{"compound": "amorphous SiO2 with a surface OH density of 4.1 nm⁻²", "system": "band of the antisymmetric C-H stretch of CH2 bonded to two C (mixed with the antisymmetric C-H stretch of CH2 bonded to C and Si; one mode per cell) at the reacting site before the step O-H* + O-Si(nPr)Cl2* → (O)2Si(nPr)Cl* + HCl (earlier: Si(nPr)Cl3 binds at O-H and loses Cl as HCl), cell area 1.5 nm²", "method": "rev-vdW-DF2", "remark": "not checked against measurements; one small patch, and a learned potential made the glass", "IR band intensity per simulation cell (electric field along the surface normal) [km/mol]": 3.6}
{"compound": "hydroxylated α-Al2O3(0001), with 15.3 bridging OH per nm²", "system": "band of the antisymmetric Ru-C stretch of C bonded to O and Ru (mixed with the skeletal bend at C bonded to three C and Ru; the higher in wavenumber of 2 such; one mode per cell) at the reacting site after the step Ru(dmbd)(CO)3 → Ru(dmbd)(CO)2* + CO (dmbd = 2,3-dimethylbutadiene), 1.4 nm² cell", "method": "rev-vdW-DF2", "remark": "not checked against measurements; the product may have lower forms", "IR band intensity per simulation cell (electric field along the surface normal) [km/mol]": 0.0}
{"compound": "Si(100)-(2×1) with coadsorbed NH2 and H (one pair per dimer, all NH2 along one edge of the dimer row)", "system": "band of the symmetric N-H stretch of weakly hydrogen-bonded NH2 bonded to Si (one mode per cell) at the reacting site after the step N-H* + SiMe3(NMe2) → N-SiMe3* + HNMe2, cell area 1.2 nm²", "method": "r2SCAN+rVV10", "remark": "not checked against measurements; the product may have lower forms", "IR band intensity per simulation cell (electric field along the surface normal) [km/mol]": 4.5}
{"compound": "β-Si3N4(0001) covered with NH2 (6.0 nm⁻²) and NH (6.0 nm⁻²)", "system": "band of the N-H stretch of hydrogen-bonded NH bonded to two Si (one mode per cell) at the reacting site after the step Ru(dmbd)(CO)3 → Ru(dmbd)(CO)2* + CO (dmbd = 2,3-dimethylbutadiene), cell area 1.5 nm²", "method": "r2SCAN+rVV10", "remark": "not checked against measurements; the product may have lower forms", "IR band intensity per simulation cell (electric field along the surface normal) [km/mol]": 3.0}
{"compound": "pristine Mo(110) slab", "system": "band of the antisymmetric C-H stretch of CH3 bonded to Si (2 modes per cell) at the reacting site after the step SiMe3(NMe2) → SiMe3* + NMe2*, cell area 1.1 nm²", "method": "rev-vdW-DF2", "remark": "not checked against measurements; the product may have lower forms", "IR band intensity per simulation cell (electric field along the surface normal) [km/mol]": 4.1}
{"compound": "H-terminated Ge(110) (apart from the reaction site)", "system": "band of the Si-H stretch of SiH bonded to Ge (mixed with the Ge-H stretch of GeH bonded to three Ge; one mode per cell) at the reacting site after the step SiH3* → SiH* + H2(g) (at two bonded surface atoms (Ge-SiH3 and Ge-H)), cell area 1.4 nm²", "method": "rev-vdW-DF2", "remark": "not checked against measurements; the product may have lower forms", "IR band intensity per simulation cell (electric field along the surface normal) [km/mol]": 0.2}
{"compound": "amorphous InGaZnO4 with a surface OH density of 6.9 nm⁻²", "system": "band of the O-H stretch of hydrogen-bonded OH bonded to Ga and In (the lower in wavenumber of 2 such; one mode per cell) at the reacting site before the step O-H* + O-WF5* → (O)2WF4* + HF (earlier: WF6 binds at O-H and loses F as HF), cell area 1.2 nm²", "method": "PBEsol", "remark": "not checked against measurements; one small patch, and a learned potential made the glass", "IR band intensity per simulation cell (electric field along the surface normal) [km/mol]": 14}
{"compound": "AlN(10-10) surface with each top-layer Al capped by one NH2 and each top-layer N by one H", "system": "band of the antisymmetric N-H stretch of hydrogen-bonded NH2 bonded to Al (one mode per cell) at the reacting site before the step N-H* + N-Hf(NH2)3* → (N)2Hf(NH2)2* + NH3 (earlier: HfCl4 binds at N-H and loses Cl as HCl, then NH3 replaces the grafted group's Cl with NH2, releasing HCl (three times)), cell area 0.9 nm²", "method": "PBEsol", "remark": "not checked against measurements; another conformer than in r2SCAN+rVV10; rough, from few k-points", "total in-plane IR intensity per cell (both components added) [km/mol]": 40}
{"compound": "hydroxylated m-HfO2(001) with 7.6 bridging OH/nm²", "system": "band of the bend of OH bonded to two Hf (mixed with the antisymmetric Hf-O stretch of O bonded to three Hf; the 3rd highest in wavenumber of 4 such; 2 modes per cell) at the reacting site after the step O-H* + O-HfCl3* → (O)2HfCl2* + HCl (earlier: HfCl4 binds at O-H and loses Cl as HCl; one surface proton had also moved), cell area 1.1 nm²", "method": "rev-vdW-DF2", "remark": "not checked against measurements; the product may have lower forms", "IR band intensity per simulation cell (electric field along the surface normal) [km/mol]": 37}
{"compound": "pristine Ru(0001) slab", "system": "band of the rock of CH3 bonded to Si (mixed with the rock of CH3 bonded to Ru and Si; one mode per cell) at the reacting site after the step SiHMe3 → SiMe3* + H*, cell area 1.0 nm²", "method": "PBEsol", "remark": "not checked against measurements; the product may have lower forms", "IR band intensity per simulation cell (electric field along the surface normal) [km/mol]": 0.0}
{"compound": "bare InAs(110)", "system": "band of the In-Cl stretch of Cl bonded to In (one mode per cell) at the reacting site after the step HfCl4 → HfCl3* + Cl*, 1.6 nm² cell", "method": "r2SCAN+rVV10", "remark": "not checked against measurements; noisy force constants; the product may have lower forms", "IR band intensity per simulation cell (electric field along the surface normal) [km/mol]": 6.3}
{"compound": "bare W(110)", "system": "band of the Mo-O stretch of O bonded to Mo and two W (mixed with the symmetric W-O stretch of O bonded to Mo and two W; one mode per cell) at the reacting site after the step MoO2Cl2 → MoO2Cl* + Cl*, 1.1 nm² cell", "method": "r2SCAN+rVV10", "remark": "not checked against measurements; the product may have lower forms", "IR band intensity per simulation cell (electric field along the surface normal) [km/mol]": 0.0}